DFT (r2SCAN) gives tungsten interstitial in amorphous Ru50Zr50 (relaxation started from the biggest holes in the network, averaged over sites) (remark: not checked against measurements; a learned potential made the glass) a formation energy with μ_W = E(bulk W) of 1.37 eV.
PBEsol on rescaled r²SCAN geometries predicts that S trapped at a vacancy of Ru in RuAl (Pm-3m) (S next to 7 Ru and 4 Al, one Al atom moved from its own site to a site of Ru, including the vacancy's formation, S taken from H2S with release of H2, removed Ru referred to the pure element) (remark: not checked against measurements) has a dissolution energy neglecting zero-point vibrations of 1.20 eV and a solution energy with zero-point vibrational energy (ZPVE) evaluated at the r2SCAN level of 1.11 eV.
r²SCAN+rVV10 on rescaled r²SCAN geometries predicts that H trapped at a vacancy of N in HfN (Fm-3m) (H next to 6 Hf, including the vacancy's formation, H taken from H2 gas, removed N referred to the pure element) (remark: not checked against measurements) has a dissolution energy neglecting zero-point vibrations of 3.20 eV and a solution energy with zero-point vibrational energy (ZPVE) evaluated at the r2SCAN level of 3.20 eV.
r²SCAN+rVV10 gives one N2 molecule in Si2N2O (amorphous) (energetically preferred site in one glass model, centered 2.38 Å from the nearest atom of the unperturbed network, closest approach N–O at 2.51 Å) (remark: not checked against measurements; a learned potential made the glass; for the intact gas, which may also react with the glass) an E_sol (vs. free gas, < 0 if bound) of 0.75 eV and a zero-point correction to the dissolution energy of 0.06 eV.
DFT (r2SCAN) gives an extra Na atom in amorphous Y2O3 (charge +1, Fermi level at mid-gap, mean over cells' lowest sites) (remark: not checked against measurements; a learned potential made the glass; the glass settled further in some cells) a formation energy with μ_Na = E(bulk Na) of -1.28 eV and an E_sol (ref. free Na atom) of -2.35 eV.
HSE06 on r²SCAN geometries gives one extra Al atom in porous carbon-doped silicon oxide (SiCOH) with two methyl groups for each three Si (charge q = +2, E_F − E_VBM = E_g/2, mean of the per-cell minimum-energy sites) (remark: not checked against measurements; the glass is a bond-switching model) an E_sol (ref. free Al atom) of -0.35 eV.
PBEsol on r²SCAN geometries predicts that Co on Zr's site in ZrN (Fm-3m) (remark: not checked against measurements) has a heat of solution of cobalt (references: bulk Co and bulk Zr) of 4.51 eV.
PBE0-D3(BJ) on r²SCAN+rVV10 geometries predicts that one H2 molecule in amorphous SiBCN with 8% H (modelled as Si28B24N54C8H10) (at one cell's lowest site, centred 2.82 Å from the nearest atom of the undisturbed glass, closest contact H to H 2.68 Å) (remark: not checked against measurements; the glass is a bond-switching model; for the intact gas, which may also react with the glass) has an E_sol (vs. free gas, < 0 if bound) of -0.20 eV.
PBE0-D3(BJ) on r²SCAN+rVV10 geometries predicts that one Xe atom in low-k organosilicate glass (SiCOH) with a 1:1 CH3:Si ratio (Si22C22O33H66 supercell) (energetically preferred site in one glass model, centered 1.97 Å from the nearest atom of the unperturbed network, closest approach Xe–H at 3.03 Å) (remark: not checked against measurements; the glass is a bond-switching model) has an E_sol (vs. free gas, < 0 if bound) of -0.24 eV.
PBEsol on r²SCAN geometries predicts that cadmium interstitial in amorphous Al2O3 (charge q = +2, E_F − E_VBM = E_g/2, mean of the per-cell minimum-energy sites) (remark: not checked against measurements; a learned potential made the glass) has a formation energy with μ_Cd = E(bulk Cd) of 1.21 eV and an E_sol (ref. free Cd atom) of 0.02 eV.
PBEsol on r²SCAN geometries predicts that a tantalum-for-aluminum substitution in ScAl3 (Pm-3m) (remark: not checked against measurements) has a heat of solution of tantalum (references: bulk Ta and bulk Al) of 1.28 eV.
RPBE on r²SCAN geometries predicts that a tungsten-for-niobium substitution in Nb4N3 (I4/mmm) (most stable of the symmetry-inequivalent sites) (remark: not checked against measurements) has a heat of solution of tungsten (references: bulk W and bulk Nb) of 1.36 eV.
optB86b-vdW on r²SCAN geometries gives a sodium-for-copper substitution in Al2Cu (I4/mcm) (remark: not checked against measurements) a heat of solution of sodium (references: bulk Na and bulk Cu) of 2.77 eV.
PBEsol on r²SCAN geometries gives a cobalt-for-titanium substitution in TiRu (Pm-3m) (chemical-potential range limited by precipitation of the pure elements or by vacancies forming spontaneously, without other compounds as competing phases) (remark: not checked against measurements) a heat of solution of bulk cobalt at the Ru-rich limit of 0.74 eV and a heat of solution of bulk cobalt at the Ti-rich limit of 2.25 eV.
r²SCAN on r²SCAN+rVV10 geometries gives one He atom in AlN (amorphous) (energetically preferred site in one glass model, centered 2.1 Å from the nearest atom of the unperturbed network, closest approach He–Al at 2.53 Å) (remark: not checked against measurements; a learned potential made the glass; bonds of the glass change) an E_sol (vs. free gas, < 0 if bound) of 0.45 eV.
PBEsol on r²SCAN geometries predicts that an extra Na atom in OSG (SiCOH) in which one quarter of the bridges are CH2 (charge q = +1, E_F − E_VBM = E_g/2, mean of the per-cell minimum-energy sites) (remark: not checked against measurements; the glass is a bond-switching model) has a formation energy with μ_Na = E(bulk Na) of -1.05 eV and an E_sol (ref. free Na atom) of -2.20 eV.